Relaxed structures from a DFT study of the gas-phase abstraction Ir(Me-amd)(CO)2 + NH2 → Ir(CH3NC(CH3)NCH2)(CO)2 + NH3; Me-amd: N,N'-dimethylacetamidinate

They can include metastable forms and fragments. Learned potentials proposed many of the starting structures.

The products' complex (6 C, 11 H, 1 Ir, 3 N and 2 O atoms, doublet), relaxed in ωB97X-D3(BJ):
23
pbc="F F F"
Ir -0.028 -1.458 -0.48
C -1.869 0.449 1.17
H -1.746 0.318 2.262
H -2.318 1.443 1.001
H -2.594 -0.301 0.824
N -0.627 0.275 0.44
C 0.38 1.191 0.536
C 0.087 2.565 1.09
H -0.185 2.5 2.155
H 0.985 3.186 0.993
H -0.753 3.046 0.564
N 1.576 0.933 0.113
C 1.853 -0.449 -0.168
H 2.359 -0.935 0.682
H 2.501 -0.554 -1.055
H 0.418 0.682 -1.939
C 0.495 -2.97 -1.475
O 0.832 -3.873 -2.101
C -0.26 -2.456 1.072
O -0.338 -3.023 2.068
N -0.082 -0.158 -2.231
H 0.351 -0.512 -3.077
H -1.039 0.102 -2.443

The reactants' complex (6 C, 11 H, 1 Ir, 3 N and 2 O atoms, doublet), relaxed in ωB97X-D3(BJ):
23
pbc="F F F"
Ir -0.559 -1.445 -0.851
C -0.858 -0.002 1.882
H -1.499 0.871 2.098
H 0.012 0.05 2.559
H -1.424 -0.91 2.12
N -0.436 0.005 0.488
C 0.17 1.26 0.139
C -0.742 2.218 -0.576
H -1.671 2.366 -0.002
H -0.237 3.182 -0.725
H -1.025 1.786 -1.548
N 1.374 1.568 0.386
C 2.259 0.626 1.054
H 1.904 -0.417 1.049
H 3.245 0.667 0.567
H 2.408 0.951 2.097
C -1.581 -2.55 0.297
O -2.144 -3.279 0.978
C -1.038 -2.557 -2.308
O -1.377 -3.177 -3.206
N 0.821 -0.59 -1.948
H 1.396 0.18 -1.634
H 1.002 -0.804 -2.917
